Q: What does SevenNet-l3i5 (machine-learned potential) give for Nb4InC3 [#194] (+0.8% [0001] uniaxial strain)?
A: The strain energy is 0.753 meV atom⁻¹ and the uniaxial stress (tension positive) is 2.223 GPa.

Q: What does PET-MAD-S 1.6 (machine-learned potential) give for Zr2AlN MAX phase ((0001) biaxial strain, ε = +2%)?
A: The atomic volume is 16.9 A^3/atom.